Computed values

Task: estimate the PBEsol result for SrMg$_{2}$Ag$_{4}$ [I4/mmm, #139].
Answer: average volume per atom 21 A^3/atom

Q: What does r2SCAN give for the point defect Si$_{\mathrm{In}}$ (next to 1 As and 3 Sb) in In$_{3}$Ga$_{2}$AsSb$_{4}$ [P1, #1] (1 out of 9) (remark: doubtful)?
A: The energy of substitution is 1.4 eV.

Task: estimate the HSE06 result for the point defect Co$_{\mathrm{Zn}}$ in ZnO [F-43m, #216] (1 out of 16) (remark: doubtful).
Answer: calculated largest eigenvalue gap in the neighborhood of the Fermi level 1.937 eV
In the lab, undoped ZnO (zinc blende, F-43m) shows a band gap of 3.27 eV.

Q: What does EAM (force field) give for Ta$_{7}$W [P-4m2, #115]?
A: The transverse sound velocity v$_{t}$ of the polycrystalline aggregate is 1.956 km/s and the Debye characteristic temperature from elastic data is 249.0 K.

Q: What does r2SCAN give for CdHg$_{2}$Zn$_{2}$Se$_{5}$ [R3m, #160]?
A: The average volume per atom is 27 A^3/atom.

Q: What does sX-LDA give for a (010)-oriented surface of TlGeI$_{3}$ [Pnma, #62] (film 8.6 angstroms in thickness)?
A: The calculated direct gap E$_{g}$,dir is 2.741 eV.

Q: What does SCAN+rVV10 give for a (11-20)-oriented surface of RaCoO$_{6}$At [P312, #149] (film 5.2 angstroms in thickness)?
A: The valence band maximum below the vacuum level is 5.8 eV.

Q: What does PBEsol give for the point defect Te$_{\mathrm{S}}^{0}$ in a sheet of InGaSTe (36-atom simulation cell) (remark: doubtful)?
A: The valence band maximum below the vacuum level is 5.9 eV.

Task: estimate the HSE06 result for Mn$_{2}$Rh$_{2}$CoIrSi$_{2}$ [P-4m2, #115].
Answer: density of states within about 0.4 eV of the Fermi energy 0.159 states/eV per atom, spin polarization around the Fermi energy 82.48 % and highest spin moment of any atom 3.976 Bohr magnetons

Q: What does r2SCAN give for a (10-10)-oriented surface of Hf$_{2}$CrB$_{6}$ [P6/mmm, #191] (film 18.4 angstroms in thickness) (remark: doubtful: it includes the strain energy of another functional's geometry)?
A: The surface formation energy is 3.2 J/m².

Q: What does HSE06 give for a (11-20)-oriented surface of InBiSe$_{2}$ [R3m, #160] (film 8.4 angstroms in thickness)?
A: The average distance from each atom to its closest neighbor is 2.753 Å, the geometric slab thickness excluding atomic radii is 6.567 Å and the minimum nearest-neighbour distance is 2.661 Å.

Q: What does r2SCAN give for the point defect Ta$_{\mathrm{Ir}}$ in L10 NbIr (1 out of 16)?
A: The cell length a is 2.879 Å, the cell length c is 3.872 Å, the mean dopant–neighbour distance over the 12 closest atoms is 2.912 Å and the ΔV$_{atom}$/V$_{atom}$ is 1.338 %.

Q: What does LDA give for S substituting for N (site 2 of 2) in Nb4Cr4CN3 [Amm2] (1 in 6) (remark: doubtful: it includes the strain energy of another functional's geometry)?
A: The energy of substitution is 3.3 eV.

Q: What does rev-vdW-DF2 give for an atomically thin sheet of InBr$_{3}$ [C2/m, #12] (1 monolayer)?
A: The calculated direct gap E$_{g}$,dir is 2.830 eV.

Q: What does PBEsol give for the (101) surface of Sc5Ni4Zn [P4/mmm] (12.4 Å film)?
A: The surface formation energy is 1.9 J/m².

Task: estimate the PBEsol result for TiMoN [P4/nmm, #129].
Answer: density of states within about 0.4 eV of the Fermi energy 0.573 states/eV per atom